First-principles data

| Crystal | Space group | Case | Method | Remark | Top optical phonon [cm⁻¹] |
|---|---|---|---|---|---|
| AlSnTe$_3$ | P$\bar{3}$1m | -1% equibiaxial strain in (0001) | r2SCAN+rVV10 | without LO-TO splitting | 285 |
| CsRbBr$_2$F$_2$ | I4mm | pressurized to 2 GPa | GGA-PBEsol | without LO-TO splitting | 306 |
| BaCaNb$_2$B$_8$ | Immm | - | GGA-PBEsol | without LO-TO splitting | 809 |
| Li$_2$Ga | Cmcm | +1% strain applied along the [010] axis | PET-MAD-S 1.6 (machine-learned potential) | without LO-TO splitting | 410 |